Computed values

We ran rev-vdW-DF2 on the reaction Si2Cl6* → 2 SiCl3* on Si-terminated C54-TiSi2(111) precovered with 3.7 CH3CH(CH3)O per nm² (1.36 nm² cell) (remark: this method missed its lab check on clean surfaces' barriers; the barrier may be too high, as the path starts above the reactants' lowest state; the surface itself rearranges; the layer rearranges into a higher form than its reference, and a lower one may exist; only an estimate, as no saddle converged; the clean surface's value is doubtful) and found that its coverage-induced shift of the transition-state energy from its clean-surface value, both relative to the gas phase is 0.96 eV.
We ran rev-vdW-DF2 on the reaction CoH(PF3)4* → CoH(PF3)3* + PF3* on Co/Si-terminated CoSi(100) precovered with 10.2 H per nm² (1.56 nm² cell) (remark: this method missed its lab check on clean surfaces' barriers; only an estimate, as no saddle converged; the clean surface's value is doubtful) and found that its coverage-induced shift of the transition-state energy from its clean-surface value, both relative to the gas phase is 1.83 eV.
When the reaction NiCl2* → NiCl* + Cl* on Si-terminated NiSi2(111) precovered with 8.7 Cl per nm² (1.15 nm² cell) is calculated with optB88-vdW//rev-vdW-DF2 (remark: the same calculation in rev-vdW-DF2 missed its lab check on clean surfaces' barriers; the saddle has no imaginary mode on a rigid slab; the surface itself rearranges), the coverage-induced shift of the transition-state energy from its clean-surface value, both relative to the gas phase is 2.83 eV.
We ran RPBE//rev-vdW-DF2 on the elementary step SiH3Cl* → SiH2Cl* + H* on the Si termination of tetragonal WSi2(112) at 16.9 nm⁻² F precoverage (1.24 nm² cell) (remark: the layer has a lower arrangement that the search missed; the barrier may be too high, as the path starts above the reactants' lowest state; the surface itself rearranges; the layer rearranges into a higher form than its reference, and a lower one may exist; may include a further rebuilding of the surface; the clean surface's value is doubtful) and found that its coverage-induced shift of the transition-state energy from its clean-surface value, both relative to the gas phase is 2.92 eV.
When NH3(ad) → NH2(ad) + H(ad) on EtCp/Ir(211) (EtCp precoverage 1.6 × 10¹⁴ cm⁻²) (1.82 nm² cell) is calculated with RPBE//rev-vdW-DF2 (remark: the clean surface's cell may differ in width), the coverage-induced shift of the transition-state energy from its clean-surface value, both relative to the gas phase is 0.30 eV.
When the reaction RuCl2(CO)3* → RuCl2(CO)2* + CO* on Ru/Si-terminated CsCl-type RuSi(110) precovered with 4.1 I per nm² (0.97 nm² cell) is calculated with rev-vdW-DF2 (remark: this method missed its lab check on clean surfaces' barriers; it binds differently on the clean surface), the coverage-induced shift of the transition-state energy from its clean-surface value, both relative to the gas phase is 2.36 eV.
We ran rev-vdW-DF2 on the reaction (CH3)2NNH2* → CH3N(CH2)NH2* + H* on Ru(0001) precovered with 1.3 COD per nm² (1.59 nm² cell, cod: 1,5-cyclooctadiene) (remark: this method missed its lab check on clean surfaces' barriers; the clean surface's cell may differ in width) and found that its coverage-induced shift of the transition-state energy from its clean-surface value, both relative to the gas phase is 0.46 eV.
When the surface reaction MoF5* + H* ⟶ MoF4* + HF* over Si-terminated Mo3Si(110) with 14.8 nm⁻² of preadsorbed H (1.35 nm² cell) is calculated with rev-vdW-DF2 (remark: this method missed its lab check on clean surfaces' barriers; the layer rearranges into a higher form than its reference, and a lower one may exist; only an estimate, as no saddle converged), the coverage-induced shift of the transition-state energy from its clean-surface value, both relative to the gas phase is 0.96 eV.
When O elimination from adsorbed MoO2(acac)2, giving MoO(acac)2* and O*, on Mo(110) at an Zn precoverage of 14.3 nm⁻² (1.75 nm² cell, acac: acetylacetonate) is calculated with r2SCAN+rVV10//rev-vdW-DF2 (remark: the same calculation in rev-vdW-DF2 missed its lab check on clean surfaces' barriers; it binds differently on the clean surface), the coverage-induced shift of the transition-state energy from its clean-surface value, both relative to the gas phase is 5.41 eV.
When the reaction SiHCl3* → SiCl3* + H* on Si-terminated PtSi(011) (axes b < a < c) precovered with 5.1 F per nm² (1.58 nm² cell) is calculated with r2SCAN+rVV10//rev-vdW-DF2 (remark: the same calculation in rev-vdW-DF2 missed its lab check on clean surfaces' barriers; it binds differently on the clean surface), the coverage-induced shift of the transition-state energy from its clean-surface value, both relative to the gas phase is 0.50 eV.
We ran r2SCAN+rVV10//rev-vdW-DF2 on the reaction SiH2I2* → SiH2I* + I* on Si-terminated tetragonal MoSi2(112) precovered with 9.7 CO per nm² (1.24 nm² cell) (remark: the same calculation in rev-vdW-DF2 missed its lab check on clean surfaces' barriers; the layer has a lower arrangement that the search missed; the barrier may be too high, as the path starts above the reactants' lowest state; the surface itself rearranges; counts from the reactant's rearranged layer; the top may be too high, as its layer is in a higher form than the reactant's; may include a further rebuilding of the surface; it binds differently on the clean surface) and found that its coverage-induced shift of the transition-state energy from its clean-surface value, both relative to the gas phase is 2.00 eV.
When the reaction Si3H8* → SiH3SiH2* + SiH3* on Si-terminated CoSi2(111) precovered with 1.3 iPr-amd per nm² (1.49 nm² cell, iPr-amd: N,N'-diisopropylacetamidinate) is calculated with rev-vdW-DF2 (remark: this method missed its lab check on clean surfaces' barriers; a lower path, on which other bonds change too, may exist; only an estimate, as no saddle converged; the clean surface's cell may differ in width), the coverage-induced shift of the transition-state energy from its clean-surface value, both relative to the gas phase is 0.04 eV.